compound, space group, system, theory, remark, result, experiment
MgPt2Al, #123, -, DFT (LDA), -, DOS near EF (about ±0.2 eV) 0.302 states/eV per atom; mean Fermi speed 6.955 10⁵ m/s, -
Mn3Ir, #139, -, vdW-DF2, -, DOS near EF (about ±0.2 eV) 1.405 states/eV per atom; spin polarization ratio near the Fermi energy 8.91 %; largest on-site spin moment 0.539 μB, Mn3Ir (phase not stated): ordered moment = 2.6 μB (for Mn)
TaW2Cu, #225, -, hybrid DFT (HSE06), doubtful, DOS near EF (about ±0.2 eV) 0.498 states/eV per atom, -
Pb2HgS3, #139, -, AM05, -, DOS near EF (about ±0.2 eV) 0.113 states/eV per atom, -
Fr2AgCl6, Fm-3m, -, mBEEF, -, DOS near EF (about ±0.2 eV) 0.680 states/eV per atom, -
Ta7Pd, #200, -, OFR2, -, DOS near EF (about ±0.2 eV) 1.121 states/eV per atom, -
Hf2CAs, #194, -2% biaxial strain in the (0001) plane, PBEsol+SOC, -, DOS near EF (about ±0.2 eV) 0.587 states/eV per atom; E_strained − E_unstrained 9.976 meV atom⁻¹; mean in-plane stress σ∥ (positive = tensile) -4.620 GPa, -
HfTa2Se4, #12, on the lattice of TiTa2Se4, DFT-PBEsol, -, DOS near EF (about ±0.2 eV) 0.615 states/eV per atom, -
TaNbAgCo3, #160, -, DFT-PBEsol, "doubtful: the average over energy may be far from the value at the Fermi level itself, and can even change the other way", DOS near EF (about ±0.2 eV) 1.220 states/eV per atom, -
NiAg2Cu2Al5, #8, -, HSE03, -, DOS near EF (about ±0.2 eV) 0.210 states/eV per atom, -
V2RhCo, #123, on the lattice of V2RhPt, optB88-vdW, -, DOS near EF (about ±0.2 eV) 1.313 states/eV per atom; mean Fermi speed 3.082 10⁵ m/s, -
Y2TaCo2, Immm, +1.5% biaxial strain in the (001) plane, DFT (r2SCAN), -, DOS near EF (about ±0.2 eV) 0.850 states/eV per atom; E_strained − E_unstrained 5.217 meV atom⁻¹; mean in-plane stress σ∥ (positive = tensile) 2.868 GPa, -
ScCoTiSi2, #12, +2% biaxial strain in the (100) plane, DFT (r2SCAN), -, DOS near EF (about ±0.2 eV) 0.584 states/eV per atom; E_strained − E_unstrained 10.11 meV atom⁻¹; mean in-plane stress σ∥ (positive = tensile) 5.498 GPa, -
RuCo2NiPtAl5, #38, -, r2SCAN+rVV10, -, DOS near EF (about ±0.2 eV) 0.415 states/eV per atom, -
Zr2WTi2C5, #160, "+2% uniaxial strain along [0001], other dimensions held", DFT (r2SCAN), -, DOS near EF (about ±0.2 eV) 0.208 states/eV per atom; E_strained − E_unstrained 6.951 meV atom⁻¹; axial stress under uniaxial loading (tensile positive) 9.847 GPa, -
zinc nitride, #69, -, DFT (LDA), -, DOS near EF (about ±0.2 eV) 0.087 states/eV per atom, -
WGeO4, #123, -, LAK, -, DOS near EF (about ±0.2 eV) 0.583 states/eV per atom, -
Y2Pt3PdAl2, P3m1, -1.5% uniaxial strain along [0001], vdW-DF2, -, DOS near EF (about ±0.2 eV) 0.523 states/eV per atom; E_strained − E_unstrained 1.286 meV atom⁻¹; axial stress under uniaxial loading (tensile positive) -1.365 GPa, -
Ta2GaC, R-3m, -, MS2, -, DOS near EF (about ±0.2 eV) 0.450 states/eV per atom; mean Fermi speed 5.125 10⁵ m/s, -
HfPtTe4, #12, -, vdW-DF-cx, -, DOS near EF (about ±0.2 eV) 0.422 states/eV per atom, -
Sr2Au6In, Fm-3m, at 2 GPa, SCAN, -, DOS near EF (about ±0.2 eV) 0.219 states/eV per atom, -
Ti3Ta3Si4, #38, -, BLYP, -, DOS near EF (about ±0.2 eV) 0.356 states/eV per atom, -
Sc3Zn2In, #123, -, HSE03, -, DOS near EF (about ±0.2 eV) 0.488 states/eV per atom, -
Co6SiSb, #123, -2.25% uniaxial strain along [001], DFT-PBEsol, -, DOS near EF (about ±0.2 eV) 1.432 states/eV per atom; spin polarization ratio near the Fermi energy -29.09 %; largest on-site spin moment 0.680 μB; spin-orbit-induced magnetic anisotropy energy (positive for an easy axis) 0.019 meV atom⁻¹; magnetocrystalline anisotropy constant K (K > 0 for an easy axis) 0.269 MJ/m³; orbital moment m_orb of the most strongly magnetic element 0.012 μB, -